Formula & Space group & System & Method & Remark & Result \\
\hline
MoH2Cp adsorbed on Si-terminated tetragonal MoSi2(112) & - & - & rev-vdW-DF2 & some starts fell apart, so it may be short-lived & longest Mo-H bond length within the adsorbate 1.88 Å \\
low-density amorphous InGaZnO4 (5.24 g/cm³) & - & O atom (bonded to 2 In and 1 Zn at 1.91 to 2.14 Å), pristine structure from quench run 6 & HSE06 on r2SCAN geometries & such values missed their lab check; a learned potential made the glass & quadrupole coupling C_Q of ¹⁷O 3.94 MHz \\
SiC & P6_3mc, no. 186 & 4H, uniaxial tensile stress along [0001] & DFT-r2SCAN & this method missed its lab check & ideal tensile strength (first peak of the true stress) 48.3 GPa; ratio of the ideal strength to the Young's modulus 0.085 \\
wurtzite AlN with In on 4.17% of the cation sites and Y on 4.17% of the cation sites & - & stress-free, one quasi-random Al44In2Y2N48 cell, single domain & DFT (LDA) & the same calculation in r2SCAN+rVV10 missed its lab check & piezoelectric constant d33 7.1 pm/V; piezoelectric constant d31 -3.0 pm/V; piezoelectric constant d15 -3.7 pm/V; piezoelectric constant d33,f of a clamped film (along c) 5.01 pm/V \\
the gas-phase reaction Ru(cymene) + Si(OH)(NH2)3 → RuH(OSi(NH2)3)(cymene) & - & second reactant: a molecular model of a silanol on nitride; surface modeled: silicon nitride; cymene: p-cymene & ωB97X-D3(BJ) (ωB97X-V for some structures) & - & reaction entropy at 298 K and 1 bar -213.3 J/(mol K); zero-point contribution to the reaction enthalpy 3.2 kJ/mol \\
H-terminated Si(100)-(2×1) (one H per dimer atom) & - & band of the rock of CH3 bonded to C (mixed with the N-C stretch of CH3 bonded to N; the lower in wavenumber of 2 such; one mode per cell) at the reacting site after the step Si-H* + Hf(NEtMe)4 → Si-NEtMe* + HfH(NEtMe)3, in-plane cell area of 1.2 nm² & rev-vdW-DF2 & not checked against measurements; the product may have lower forms & infrared intensity (per cell, field normal to the surface) 22 km/mol \\
H(ads) on Mo(110) with an existing CH3 coverage of 5.3 nm⁻² & - & in-plane cell area 1.12 nm² & optB88-vdW//rev-vdW-DF2 & the same calculation in rev-vdW-DF2 missed its lab check on clean surfaces & formation energy (against H2(g)) -0.59 eV; change in adsorption energy from the clean surface (positive if weaker) 0.08 eV \\
the reaction H2* → 2 H* on Ru(0001) & - & - & optB88-vdW//rev-vdW-DF2 & the same calculation in rev-vdW-DF2 missed its lab check; it probably has a faster way to split & activation barrier from the adsorbed reactant 0.05 eV; energy of the transition state relative to the gas-phase reactant -0.39 eV \\
a-HfO2 (6.7 OH/nm²) & - & reaction O-H* + HfCpCl3 → O-Hf(C5H5)Cl2* + HCl (HfCpCl3 = trichloro(cyclopentadienyl)hafnium) at a full inhibitor layer of bis(dimethylamino)dimethylsilane (bound by SiMe2(NMe2)2 + H* → SiC4H12N* + C2H7N; 1.7 per nm²), A = 1.19 nm² per cell & HSE06-D3(BJ)//r2SCAN+rVV10 & not checked against measurements; from a constrained structure, not a true saddle; one patch of a glass that a learned potential made & transition-state energy (relative to the separated reactants) -0.56 eV; activation barrier (from the adsorbed state) 0.19 eV; shift of the transition-state energy by the inhibitor (inhibited less uninhibited surface, each at its best site) 0.85 eV \\
gaseous SiHI & - & name: iodosilylene & ωB97M-V without VV10//ωB97X-D3(BJ) & not checked against measurements & mean static electronic polarizability 10.2 Å³ \\
amorphous In-Ga-Zn oxide (In:Ga:Zn = 2:1:1) & - & In atom (bonded to 5 O at 2.07 to 2.22 Å), defect-free, quenched sample 1 & HSE06 on r2SCAN geometries & such values missed their lab check, which had only other elements; a learned potential made the glass & quadrupole coupling C_Q of ¹¹⁵In -138 MHz \\
amorphous SiO2 with 4.1 OH per nm² & - & gain peak (mostly the O-H stretch of hydrogen-bonded OH bonded to Si; the higher in wavenumber of 2 such) in the infrared difference spectrum (after less before, reacting groups only, field normal to the surface, 20 cm-1 line width) of the step O-H* + O-Hf(C5H5)(NMe2)2* → (O)2Hf(C5H5)(NMe2)* + HNMe2 (earlier: HfCp(NMe2)3 binds at O-H and loses NMe2 as HNMe2), 1.5 nm² cell & r2SCAN+rVV10 & such values missed their lab check in r2SCAN+rVV10; one small patch, and a learned potential made the glass; the product may have lower forms & harmonic wavenumber 3347 cm-1 \\
tungsten mononitride (WN) & Pm-3m & Au-on-N substitution, element-rich limits at μ_i = μ_i(pure element) or where a vacancy formation energy reaches zero, other compounds neglected & optB86b-vdW on r2SCAN geometries & not checked against measurements & solution energy (W-rich, Au from bulk Au) 4.37 eV; solution energy (N-rich, Au from bulk Au) 5.45 eV \\
otherwise clean Si(001)-(2×1) surface & - & reaction Cl* + H* → HCl(g) (recombinative desorption) at the two atoms of one dimer (Ge-Cl and Ge-H), A = 2.36 nm² per surface cell & RPBE//r2SCAN+rVV10 & r2SCAN+rVV10 missed its lab check on barriers & activation barrier 1.45 eV; reverse barrier (from the adsorbed products) 0.12 eV; overall barrier (largest rise from any state to a later one, desorption included) 1.45 eV \\
unsupported 8-cation-layer (011) slab cleaved from ferroelectric o-ZrO2 (Pca21) & - & P ∥ c, 3 H2O(ads) per face and 1 H⁺ transferred (+ face → − face) per 38 Å² cell & r2SCAN+rVV10 & not checked against measurements & surface energy (mean of both faces, relative to the crystal and free H2O at 0 K) -0.10 J/m2; energy relative to the bulk monoclinic (P21/c) phase and free H2O at 0 K 5.6 meV per cation; energy of the crystal that it was cut from relative to the bulk monoclinic (P21/c) phase 34.8 meV per cation \\
amorphous In-Ga-Zn-O (In:Ga:Zn = 3:1:2) & - & O atom (bonded to 2 In, 1 Ga and 1 Zn; 3.26 Å from the defect) at an O vacancy holding one H (charge +1; as H on metal; the missing O was bonded to 4 In; nearest metals In at 2.1 Å, In at 2.3 Å, In at 2.3 Å, In at 2.5 Å and Ga at 3.5 Å) & DFT-r2SCAN & such values missed their lab check; a learned potential made the glass & quadrupole coupling C_Q of ¹⁷O 3.02 MHz; field-gradient asymmetry η 0.52 \\